Computed values

Sr3Ga4O9 [P-1], (001) surface; DFT (r2SCAN); surface energy γ: 0.94 J m⁻²
rhombohedral Li₄Mg [R-3m, #166], (0001) face; DFT (r2SCAN); work function Φ: 3.27 eV
tetragonal LaScAu [P4/nmm, #129], (1 0 3) face; r²SCAN+rVV10; work function Φ: 3.04 eV
hexagonal BaZnOSe [P6₃mc, #186], (21-30) face; DFT (r2SCAN); surface energy γ: 0.47 J m⁻²
Pd4Cu3Si [I4/mmm], (114) surface; DFT (r2SCAN); work function Φ: 4.88 eV
orthorhombic Ho₂Nb₃Si₄ [Pnma, #62]; DFT (r2SCAN); modulus of rigidity: 103 GPa; elastic modulus: 251 GPa
orthorhombic NbRuB [Pmma, #51], (2 0 1) face; DFT (r2SCAN); work function Φ: 4.46 eV
trigonal Tl₂S [P-3m1, #164]; hybrid DFT (HSE06); calculated bandgap: 0.00 eV; vs lab value: Tl2S (R-3): band gap = 1.2 eV
gamma-Li₃PS₄; DFT (r2SCAN); net magnetization: 0.00 μB/atom
orthorhombic NaPb₃Te₄ [Cmmm, #65]; r²SCAN+rVV10; volume per atom: 32.8 Å³/atom
orthorhombic BeIn₂GeN₄ [Pmn2₁, #31]; r²SCAN+rVV10; calculated bandgap: 1.35 eV
Ca2Pd3 [Immm]; DFT (r2SCAN); density ρ: 6.33 g/cm^3; signed distance to the hull of all other phases (positive above): 7 meV atom⁻¹; atomization energy per atom: 3.98 eV per atom; N(E_F): 0.31 per eV per atom